Simulation summary

formula	method	Nb–Br interatomic distance for the bond that reacts in the first reactant [angstrom]	Mayer bond index for the Nb-Br bond that reacts in the first reactant	Hirshfeld charge of Nb in the first reactant [e]	second-reactant Si-Si bond length for the bond that reacts [angstrom]	Mayer bond order for the Si-Si bond of the second reactant that undergoes reaction	Hirshfeld charge of the reacting Si atom in the second reactant [e]
silyl-transfer reaction NbBr₅ + Si₂Cl₆ → Nb(SiCl₃)Br₄ + SiBrCl₃ in the gas phase	ωB97X-D3(BJ)	2.45	1.16	0.61	2.31	0.90	0.24